With DFT (r2SCAN), we obtain for Cu11O6 (space group #164) (species: H2 O2) an energy given off on taking up H2 of 1.61 eV per molecule, a mass that the first step takes up as H2 of 1.52 %, an energy given off on taking up O2 of 3.04 eV per molecule and a mass that the first step takes up as O2 of 10.1 %.